Calculated properties

With r2SCAN shifted to the HSE06 gap + SOC, we obtain for monoclinic Tl3La2BiS6 in C2/m, no. 12 a calculated onset–gap separation (E_onset − E_gap) of 0.64 eV, an absorption threshold for vertical transitions at α = 10 μm⁻¹ of 2.29 eV, a coefficient of direct absorption for 589 nm light of 1.2 per μm and a theoretical maximum power conversion efficiency of a 0.5 μm thick solar cell from direct absorption of 13.4 %.
With r2SCAN+rVV10 shifted to the HSE06 gap, we obtain for rhombohedral Cs3Au3As2 in R-3m, no. 166 a calculated onset–gap separation (E_onset − E_gap) of 0.14 eV, an absorption threshold for vertical transitions at α = 10 μm⁻¹ of 2.52 eV, a coefficient of direct absorption for 589 nm light of 1.8 per μm and a theoretical maximum power conversion efficiency of a 0.5 μm thick solar cell from direct absorption of 19.8 %.
Calculations on NpSe2BrCl in P-1 with r2SCAN+rVV10 shifted to the HSE06 gap yield a calculated onset–gap separation (E_onset − E_gap) of 0.03 eV, an absorption threshold for vertical transitions at α = 10 μm⁻¹ of 1.73 eV, a coefficient of direct absorption for 589 nm light of 5.5 per μm and a theoretical maximum power conversion efficiency of a 0.5 μm thick solar cell from direct absorption of 29.2 %.
Calculations on K2ReI4Cl2 in C2/m with r2SCAN+rVV10 shifted to the HSE06 gap yield a calculated onset–gap separation (E_onset − E_gap) of 0.31 eV, an absorption threshold for vertical transitions at α = 10 μm⁻¹ of 2.66 eV, a coefficient of direct absorption for 589 nm light of 0.00 per μm and a theoretical maximum power conversion efficiency of a 0.5 μm thick solar cell from direct absorption of 11.2 %.
With r2SCAN shifted to the HSE06 gap, we obtain for orthorhombic YO in Pmmn, no. 59 a calculated onset–gap separation (E_onset − E_gap) of 0.43 eV, an absorption threshold for vertical transitions at α = 10 μm⁻¹ of 1.15 eV, a coefficient of direct absorption for 589 nm light of 38 per μm and a theoretical maximum power conversion efficiency of a 0.5 μm thick solar cell from direct absorption of 10.8 %.
With r2SCAN shifted to the HSE06 gap, we obtain for trigonal CsPdCr2O8 in P-3, no. 147 a calculated onset–gap separation (E_onset − E_gap) of 0.08 eV, an absorption threshold for vertical transitions at α = 10 μm⁻¹ of 2.11 eV and a theoretical maximum power conversion efficiency of a 0.5 μm thick solar cell from direct absorption of 22.1 %.
Calculations on monoclinic Ba20Ru11IrO48 in Pm, no. 6 with r2SCAN shifted to the HSE06 gap yield a calculated onset–gap separation (E_onset − E_gap) of 0.21 eV, an absorption threshold for vertical transitions at α = 10 μm⁻¹ of 2.63 eV, a coefficient of direct absorption for 589 nm light of 1.5 per μm and a theoretical maximum power conversion efficiency of a 0.5 μm thick solar cell from direct absorption of 20.5 %.
With r2SCAN+U shifted to the HSE06 gap, we obtain for rhombohedral ZnTi2(PO4)3 in R-3c, no. 167 a calculated onset–gap separation (E_onset − E_gap) of 0.01 eV, an absorption threshold for vertical transitions at α = 10 μm⁻¹ of 0.52 eV, a coefficient of direct absorption for 589 nm light of 0.00 per μm and a theoretical maximum power conversion efficiency of a 0.5 μm thick solar cell from direct absorption of 3.9 %.
With r2SCAN+rVV10 shifted to the HSE06 gap, we obtain for hexagonal Ba2Ag2AsP in P-6m2, no. 187 a calculated onset–gap separation (E_onset − E_gap) of 0.15 eV, an absorption threshold for vertical transitions at α = 10 μm⁻¹ of 1.99 eV, a coefficient of direct absorption for 589 nm light of 14 per μm and a theoretical maximum power conversion efficiency of a 0.5 μm thick solar cell from direct absorption of 22.9 %.
Calculations on orthorhombic CaAg2GeSe4 in Pmn2_1, no. 31 with r2SCAN+rVV10 shifted to the HSE06 gap yield a calculated onset–gap separation (E_onset − E_gap) of 0.08 eV, an absorption threshold for vertical transitions at α = 10 μm⁻¹ of 2.70 eV, a coefficient of direct absorption for 589 nm light of 2.4 per μm and a theoretical maximum power conversion efficiency of a 0.5 μm thick solar cell from direct absorption of 22.6 %.
Calculations on tetragonal UP2S6 in P4_2/m, no. 84 with r2SCAN+rVV10 shifted to the HSE06 gap yield a calculated onset–gap separation (E_onset − E_gap) of 0.19 eV, an absorption threshold for vertical transitions at α = 10 μm⁻¹ of 3.77 eV, a coefficient of direct absorption for 589 nm light of 0.00 per μm and a theoretical maximum power conversion efficiency of a 0.5 μm thick solar cell from direct absorption of 8.1 %.
Calculations on orthorhombic SrAs in Pbca, no. 61 with r2SCAN+rVV10 shifted to the HSE06 gap yield a calculated onset–gap separation (E_onset − E_gap) of 0.22 eV, an absorption threshold for vertical transitions at α = 10 μm⁻¹ of 2.18 eV, a coefficient of direct absorption for 589 nm light of 7.4 per μm and a theoretical maximum power conversion efficiency of a 0.5 μm thick solar cell from direct absorption of 25.4 %.
With r2SCAN+U+rVV10 shifted to the HSE06 gap, we obtain for monoclinic AgMnCl4 in C2/c, no. 15 a calculated onset–gap separation (E_onset − E_gap) of 0.15 eV, an absorption threshold for vertical transitions at α = 10 μm⁻¹ of 1.52 eV, a coefficient of direct absorption for 589 nm light of 1.7 per μm and a theoretical maximum power conversion efficiency of a 0.5 μm thick solar cell from direct absorption of 23.2 %.
With r2SCAN+rVV10 shifted to the HSE06 gap, we obtain for orthorhombic K2Se2S in Cmc2_1, no. 36 a calculated onset–gap separation (E_onset − E_gap) of 0.27 eV, an absorption threshold for vertical transitions at α = 10 μm⁻¹ of 2.39 eV, a coefficient of direct absorption for 589 nm light of 1.3 per μm and a theoretical maximum power conversion efficiency of a 0.5 μm thick solar cell from direct absorption of 18.0 %.
With r2SCAN+U+rVV10 shifted to the HSE06 gap, we obtain for Rb2WBr4Cl2 in C2/m a calculated onset–gap separation (E_onset − E_gap) of 0.33 eV, an absorption threshold for vertical transitions at α = 10 μm⁻¹ of 3.35 eV, a coefficient of direct absorption for 589 nm light of 0.26 per μm and a theoretical maximum power conversion efficiency of a 0.5 μm thick solar cell from direct absorption of 17.8 %.
Calculations on monoclinic Ca2Ir3O8 in C2/m, no. 12 with r2SCAN shifted to the HSE06 gap yield a calculated onset–gap separation (E_onset − E_gap) of 0.06 eV, an absorption threshold for vertical transitions at α = 10 μm⁻¹ of 1.51 eV and a theoretical maximum power conversion efficiency of a 0.5 μm thick solar cell from direct absorption of 30.0 %.
With r2SCAN+rVV10 shifted to the HSE06 gap, we obtain for monoclinic Na2BaAs4 in C2/c, no. 15 a calculated onset–gap separation (E_onset − E_gap) of 0.64 eV, an absorption threshold for vertical transitions at α = 10 μm⁻¹ of 1.30 eV, a coefficient of direct absorption for 589 nm light of 26 per μm and a theoretical maximum power conversion efficiency of a 0.5 μm thick solar cell from direct absorption of 11.1 %.
Calculations on monoclinic Na3LaAc2Te6 in C2/m, no. 12 with r2SCAN+rVV10 shifted to the HSE06 gap yield a calculated onset–gap separation (E_onset − E_gap) of 0.63 eV, an absorption threshold for vertical transitions at α = 10 μm⁻¹ of 2.88 eV, a coefficient of direct absorption for 589 nm light of 0.00 per μm and a theoretical maximum power conversion efficiency of a 0.5 μm thick solar cell from direct absorption of 5.7 %.
With r2SCAN+rVV10 shifted to the HSE06 gap, we obtain for orthorhombic Ca2ZnSb2 in Pnma, no. 62 a calculated onset–gap separation (E_onset − E_gap) of 0.33 eV, an absorption threshold for vertical transitions at α = 10 μm⁻¹ of 2.21 eV, a coefficient of direct absorption for 589 nm light of 6.6 per μm and a theoretical maximum power conversion efficiency of a 0.5 μm thick solar cell from direct absorption of 12.4 %.
Calculations on ZnHfN2 in R-3m with r2SCAN shifted to the HSE06 gap yield a calculated onset–gap separation (E_onset − E_gap) of 1.02 eV, an absorption threshold for vertical transitions at α = 10 μm⁻¹ of 3.86 eV, a coefficient of direct absorption for 589 nm light of 0.00 per μm and a theoretical maximum power conversion efficiency of a 0.5 μm thick solar cell from direct absorption of 1.6 %.
Calculations on orthorhombic Cs2NbAtBr5 in Fmm2, no. 42 with r2SCAN+rVV10 shifted to the HSE06 gap yield a calculated onset–gap separation (E_onset − E_gap) of 0.26 eV, an absorption threshold for vertical transitions at α = 10 μm⁻¹ of 2.73 eV, a coefficient of direct absorption for 589 nm light of 0.17 per μm and a theoretical maximum power conversion efficiency of a 0.5 μm thick solar cell from direct absorption of 13.0 %.
Calculations on triclinic C30H40S8 in P-1, no. 2 with r2SCAN+rVV10 shifted to the HSE06 gap yield a calculated onset–gap separation (E_onset − E_gap) of 0.00 eV, an absorption threshold for vertical transitions at α = 10 μm⁻¹ of 2.31 eV, a coefficient of direct absorption for 589 nm light of 0.00 per μm and a theoretical maximum power conversion efficiency of a 0.5 μm thick solar cell from direct absorption of 13.7 %.
Calculations on orthorhombic GeSe2 in Fdd2, no. 43 with r2SCAN+rVV10 shifted to the HSE06 gap yield a calculated onset–gap separation (E_onset − E_gap) of 0.07 eV, an absorption threshold for vertical transitions at α = 10 μm⁻¹ of 2.91 eV, a coefficient of direct absorption for 589 nm light of 0.00 per μm and a theoretical maximum power conversion efficiency of a 0.5 μm thick solar cell from direct absorption of 11.2 %.
With r2SCAN+U shifted to the HSE06 gap, we obtain for trigonal Ac3Cu2MnO9 in P-3m1, no. 164 a calculated onset–gap separation (E_onset − E_gap) of 0.02 eV, an absorption threshold for vertical transitions at α = 10 μm⁻¹ of 1.20 eV and a theoretical maximum power conversion efficiency of a 0.5 μm thick solar cell from direct absorption of 32.8 %.
With r2SCAN+rVV10 shifted to the HSE06 gap, we obtain for C2H12BI3N2 in P21/m a calculated onset–gap separation (E_onset − E_gap) of 0.04 eV, an absorption threshold for vertical transitions at α = 10 μm⁻¹ of 1.85 eV and a theoretical maximum power conversion efficiency of a 0.5 μm thick solar cell from direct absorption of 26.2 %.
With r2SCAN+rVV10 shifted to the HSE06 gap, we obtain for orthorhombic CsK2MoS4 in Fmm2, no. 42 a calculated onset–gap separation (E_onset − E_gap) of 0.18 eV, an absorption threshold for vertical transitions at α = 10 μm⁻¹ of 1.17 eV, a coefficient of direct absorption for 589 nm light of 5.3 per μm and a theoretical maximum power conversion efficiency of a 0.5 μm thick solar cell from direct absorption of 18.8 %.
Calculations on rhombohedral Zn3FeCr8Se16 in R3m, no. 160 with r2SCAN shifted to the HSE06 gap yield a calculated onset–gap separation (E_onset − E_gap) of 0.18 eV, an absorption threshold for vertical transitions at α = 10 μm⁻¹ of 1.59 eV, a coefficient of direct absorption for 589 nm light of 3.2 per μm and a theoretical maximum power conversion efficiency of a 0.5 μm thick solar cell from direct absorption of 27.3 %.
With r2SCAN+U shifted to the HSE06 gap, we obtain for hexagonal CeUCl6 in P-6, no. 174 a calculated onset–gap separation (E_onset − E_gap) of 0.10 eV, an absorption threshold for vertical transitions at α = 10 μm⁻¹ of 5.87 eV, a coefficient of direct absorption for 589 nm light of 0.00 per μm and a theoretical maximum power conversion efficiency of a 0.5 μm thick solar cell from direct absorption of 3.9 %.
With r2SCAN shifted to the HSE06 gap + SOC, we obtain for tetragonal Rb4US5 in I4, no. 79 a calculated onset–gap separation (E_onset − E_gap) of 0.16 eV, an absorption threshold for vertical transitions at α = 10 μm⁻¹ of 2.80 eV, a coefficient of direct absorption for 589 nm light of 0.00 per μm and a theoretical maximum power conversion efficiency of a 0.5 μm thick solar cell from direct absorption of 16.7 %.
With r2SCAN+U shifted to the HSE06 gap, we obtain for orthorhombic Mn3Fe2O8 in Pmn2_1, no. 31 a calculated onset–gap separation (E_onset − E_gap) of 0.17 eV, an absorption threshold for vertical transitions at α = 10 μm⁻¹ of 0.68 eV, a coefficient of direct absorption for 589 nm light of 16 per μm and a theoretical maximum power conversion efficiency of a 0.5 μm thick solar cell from direct absorption of 11.1 %.
With r2SCAN+U shifted to the HSE06 gap, we obtain for Ba2CaCuMo2F14 in C2/c a calculated onset–gap separation (E_onset − E_gap) of 0.00 eV, an absorption threshold for vertical transitions at α = 10 μm⁻¹ of 2.63 eV, a coefficient of direct absorption for 589 nm light of 0.00 per μm and a theoretical maximum power conversion efficiency of a 0.5 μm thick solar cell from direct absorption of 7.8 %.
Calculations on triclinic Ga3O3N in P1, no. 1 with r2SCAN shifted to the HSE06 gap yield a calculated onset–gap separation (E_onset − E_gap) of 0.29 eV, an absorption threshold for vertical transitions at α = 10 μm⁻¹ of 4.76 eV, a coefficient of direct absorption for 589 nm light of 0.00 per μm and a theoretical maximum power conversion efficiency of a 0.5 μm thick solar cell from direct absorption of 6.7 %.